DFT results

r2SCAN with spin-orbit coupling gives Au1 Cl1 Te2 [Cmcm] an inversion energy by r2SCAN (negative if inverted) of -0.21 eV.
r2SCAN with spin-orbit coupling gives Bi2PoTe2 [R-3m] an inversion energy by r2SCAN (negative if inverted) of -0.43 eV.
r2SCAN with spin-orbit coupling gives I1 Ir1 Te1 [Pmmn] an inversion energy by r2SCAN (negative if inverted) of -0.31 eV.
r2SCAN with spin-orbit coupling gives RbSb2 (rubidium antimonide) [C2/m] an inversion energy by r2SCAN (negative if inverted) of 1.28 eV.
r2SCAN with spin-orbit coupling gives TlIrI6 (thallium iridium iodide) [R-3m] an inversion energy by r2SCAN (negative if inverted) of 0.39 eV.